rev-vdW-DF2 predicts that atomic N on the Ni/Si-terminated NiSi(111) surface (axes b < a < c, the most weakly bound atom of an adsorbed layer of 5.2 N atoms/nm² (4 per cell), with the others left on the surface, most stable site) (remark: the layer reconstructs the surface, and other reconstructions may be lower) has a height of N above the clean surface's top atoms of 0.55 Å, a distance from N to the nearest Si of 1.79 Å, a distance from N to the nearest other N of the layer of 3.07 Å and a Bader charge of N of -2.11 e.

rev-vdW-DF2 gives atomic N on the Ru(0001) surface (the most weakly bound atom of an adsorbed layer of 5.2 N atoms/nm² (3 per cell), with the others left on the surface, most stable site) a height of N above the clean surface's top atoms of 1.13 Å, a distance from N to the nearest Ru of 1.92 Å, a distance from N to the nearest other N of the layer of 4.69 Å and a Bader charge of N of -0.80 e.

rev-vdW-DF2 predicts that the saddle point for N migration into the Rh(111) surface (the most weakly bound atom of an adsorbed layer of 5.3 N atoms/nm² (3 per cell), with the others left on the surface, between its most stable site up to 2.15 Å deep and that 2.15 to 4.3 Å deep) has a height of N above the clean surface's top atoms of -1.92 Å, a distance from N to the nearest Rh of 1.79 Å, a distance from N to the nearest other N of the layer of 3.51 Å and a Bader charge of N of -0.73 e.

rev-vdW-DF2 predicts that nitrogen interstitial in the subsurface region of Mo(110) (1.8 N atoms/nm², most stable site up to 2.15 Å deep) has a height of N above the clean surface's top atoms of -0.79 Å, a distance from N to the nearest Mo of 1.94 Å and a Bader charge of N of -1.41 e.

rev-vdW-DF2 predicts that a single N-for-Ti substitution 4.5 Å deep in the Si-terminated C49-TiSi₂(021) slab (axes a < c < b, N relaxes off the site) (remark: the real surface would probably be partly covered by its own adatoms) has a height of N above the clean surface's top atoms of -2.73 Å, a displacement of N from the lattice site of 1.80 Å, a distance from N to the nearest Si of 1.80 Å, a distance from N to the nearest Ti of 2.15 Å, a Bader charge of N of -2.19 e and a largest displacement of a host atom of 0.30 Å.

rev-vdW-DF2 gives N substituting for one Si atom at a depth of 0.7 Å in Si/Ti-terminated TiSi(210) (axes b < c < a, N relaxes off the site) a height of N above the clean surface's top atoms of -0.87 Å, a displacement of N from the lattice site of 0.96 Å, a distance from N to the nearest Ti of 1.86 Å, a Bader charge of N of -1.50 e and a largest displacement of a host atom of 0.50 Å.

rev-vdW-DF2 gives the N adatom on Cu(111) (2.0 N atoms/nm², most stable site) a height of N above the clean surface's top atoms of 1.11 Å, a distance from N to the nearest Cu of 1.84 Å and a Bader charge of N of -0.85 e.

rev-vdW-DF2 predicts that N in place of one Al atom 1.1 Å below the Al-terminated Al3Ta(110) surface (N relaxes off the site) (remark: metastable, as a structure with a displaced host atom lies lower) has a height of N above the clean surface's top atoms of -2.56 Å, a displacement of N from the lattice site of 2.06 Å, a distance from N to the nearest Al of 2.00 Å, a distance from N to the nearest Ta of 2.02 Å, a Bader charge of N of -2.08 e and a largest displacement of a host atom of 0.42 Å.

rev-vdW-DF2 predicts that subsurface interstitial N under the Si-terminated tetragonal WSi2(112) surface (1.2 N atoms/nm², most stable site up to 2.15 Å deep) has a height of N above the clean surface's top atoms of -0.81 Å, a distance from N to the nearest Si of 1.79 Å and a Bader charge of N of -1.96 e.

rev-vdW-DF2 gives the saddle point for N migration into the Ir(111) surface (1.7 N atoms/nm², between its most stable site up to 2.15 Å deep and that 2.15 to 4.3 Å deep) a height of N above the clean surface's top atoms of -1.98 Å, a distance from N to the nearest Ir of 1.84 Å and a Bader charge of N of -0.77 e.

rev-vdW-DF2 gives N_Si in PtSi(011) (Si termination, depth 3.1 Å) (axes b < a < c, N relaxes off the site) (remark: a host atom moved far off its site; metastable, as the impurity lies lower away from the site) a height of N above the clean surface's top atoms of -3.06 Å, a displacement of N from the lattice site of 2.16 Å, a distance from N to the nearest Si of 1.74 Å, a distance from N to the nearest Pt of 2.08 Å, a Bader charge of N of -1.69 e and a largest displacement of a host atom of 1.34 Å.

rev-vdW-DF2 predicts that the transition state for diffusion of N into the Al-terminated θ-CuAl2(001) surface (the most weakly bound atom of an adsorbed layer of 5.5 N atoms/nm² (4 per cell), with the others left on the surface, between its most stable site on the surface and that up to 2.15 Å deep) (remark: the saddle leads to a state with a displaced host atom) has a height of N above the clean surface's top atoms of -0.65 Å, a distance from N to the nearest Al of 1.88 Å, a distance from N to the nearest Cu of 1.99 Å, a distance from N to the nearest other N of the layer of 2.72 Å and a Bader charge of N of -2.11 e.

rev-vdW-DF2 gives one N atom filling a single Ni vacancy 0.2 Å beneath the Al/Ni-terminated (110) facet of NiAl (N relaxes off the site) a height of N above the clean surface's top atoms of 0.01 Å, a displacement of N from the lattice site of 1.36 Å, a distance from N to the nearest Ni of 1.90 Å, a distance from N to the nearest Al of 1.91 Å, a Bader charge of N of -1.99 e and a largest displacement of a host atom of 0.36 Å.

rev-vdW-DF2 gives the IrSi(011) slab with one N atom substituted at the Ir site 3.5 Å below its Si-terminated surface (axes b < a < c, N relaxes off the site) (remark: a whole plane shifted sideways, so it may depend on the slab's size) a height of N above the clean surface's top atoms of -3.62 Å, a displacement of N from the lattice site of 1.15 Å, a distance from N to the nearest Si of 1.85 Å, a distance from N to the nearest Ir of 2.13 Å, a Bader charge of N of -1.99 e and a largest displacement of a host atom of 0.67 Å.

rev-vdW-DF2 gives N substituting for one Al atom at a depth of 4.2 Å in Al/Ru-terminated RuAl(110) (N relaxes off the site) a height of N above the clean surface's top atoms of -4.22 Å, a displacement of N from the lattice site of 1.32 Å, a distance from N to the nearest Al of 1.97 Å, a distance from N to the nearest Ru of 2.00 Å, a Bader charge of N of -1.16 e and a largest displacement of a host atom of 0.30 Å.

rev-vdW-DF2 gives the N adatom on the mixed Al/Sc-terminated Al₃Sc(111) surface (the most weakly bound atom of an adsorbed layer of 4.6 N atoms/nm² (4 per cell), with the others left on the surface, most stable site) a height of N above the clean surface's top atoms of -0.04 Å, a distance from N to the nearest Al of 1.84 Å, a distance from N to the nearest other N of the layer of 3.12 Å and a Bader charge of N of -2.30 e.